CAM-B3LYP gives Mg₄SiGeSe₈ (F-43m) a mixing energy relative to Mg₂SiSe₄ and Mg₂GeSe₄ in the Fd-3m structure of -0.718 meV atom⁻¹.